PtAu [R-3m] by SevenNet-0 (machine-learned potential) → E_f 0.05 eV per atom
Ba₂CuO₃ [Immm], (0 1 0) face, d_slab = 8.2 Å by GGA-PBEsol → surface energy γ 0.70 J m⁻²
hexagonal CdTe [P6₃mc], (11-20) face, d_slab = 9.2 Å by GGA-PBEsol → mean nearest-neighbour distance 2.754 Å, vertical distance between the film's topmost and bottommost nuclei 7.288 Å, shortest interatomic distance 2.736 Å
Ga₂AlSb₃ [P3m1], neutral gallium-on-antimony antisite defect (site 1 of 6), 36-atom supercell, referenced to the pure elements by r2SCAN+D4 (remark: doubtful: it includes the strain energy of another functional's geometry) → defect formation enthalpy ΔHf 1.38 eV